DFT results

crystal & case & method & remark & result \\
\hline
2×1-reconstructed clean Si(001) & reaction H2O(g) → OH* + H* (dissociative adsorption) at neighbouring atoms of two dimers in one row (bare Ge and bare Ge), surface supercell of 2.36 nm² & transition-state theory on r2SCAN+rVV10 & this method missed its lab check on barriers; a state with two lone dangling bonds may have a lower, spin-polarized form; the adsorbed state is at another site & log10 of the rate constant of crossing the barrier in s⁻¹ (from the adsorbed state, 400 °C) 5.6; log10 of the rate constant of crossing the barrier in s⁻¹ (from the adsorbed state, 600 °C) 7.2; log10 of the rate constant of crossing the barrier in s⁻¹ (from the adsorbed state, 800 °C) 8.2; log10 of the rate constant of crossing the barrier in s⁻¹ (from the adsorbed state, 1000 °C) 8.9 \\
amorphous SiO2 with 1.4 free OH per nm² & etch step (*O)3Si(OH) + HF(g) + HF(g) → (*O)2SiF(OH) + *OH + HF(g) (HF breaking the Si-O back bond, with a second HF as the proton's relay), at the Si that starts bonded to O at 1.62, O at 1.64, O at 1.64 and O at 1.66 Å, whose 1.66 Å bond breaks, 1.45 nm² cell & transition-state theory on r2SCAN+rVV10 & this method missed its lab check on barriers; a higher saddle may lie on the way; one patch of a glass that a learned potential made; one site of one small amorphous model; other bonds change too; the surface is metastable, as it has a lower form & log10 of the rate constant of crossing the barrier in s⁻¹ (from the adsorbed state, 25 °C) -10.5; log10 of the rate constant of crossing the barrier in s⁻¹ (from the adsorbed state, 250 °C) -1.0; log10 of the rate constant of crossing the barrier in s⁻¹ (from the adsorbed state, 600 °C) 4.0 \\
otherwise Br-covered Si(001)-2×1 & reaction SiH4(g) → SiH3* + H* (dissociative adsorption) at the two atoms of one dimer (bare Si and bare Si), 2.36 nm² cell & transition-state theory on HSE06-D3(BJ)//r2SCAN+rVV10 with a ωB97M-V cluster correction & r2SCAN+rVV10 missed its lab check on barriers & log10 of the rate constant of crossing the barrier in s⁻¹ (from the adsorbed state, 800 °C) 10.7; log10 of the rate constant of crossing the barrier in s⁻¹ (from the adsorbed state, 1000 °C) 10.9 \\